DFT results

Q: What does PBEsol on HSE06 geometries give for Hf on Al's site next to Si on Al's site in wurtzite AlN (space group P63mc) (charge +1, spin 1/2, about C1 symmetry, nucleus: Hf with 5 N at 2.02 to 2.76 Å, part of the defect and with the most spin) (remark: hardly checked against measurements for such a metal; sensitive to the k-mesh; rough, as it's sensitive to the k-mesh; the orbital term is left out, and may be large; the isotropic part lacks core polarization)?
A: The isotropic hyperfine coupling constant of ¹⁷⁷Hf is 34.4 MHz and the axial part (A∥ − A_iso)/2 of the ¹⁷⁷Hf hyperfine tensor is -7.04 MHz.

Q: What does LAK on r²SCAN geometries give for InAlP2 (P-4m2) with 6.25% C substitution for P (1.4×10²¹ cm⁻³) (neutral dopants arranged periodically in an ordered alloy, fixed undoped r2SCAN cell, without spin-orbit interaction) (remark: not checked against measurements)?
A: The EV − EF (undoped host with the same number of holes in jellium) is 0.279 eV.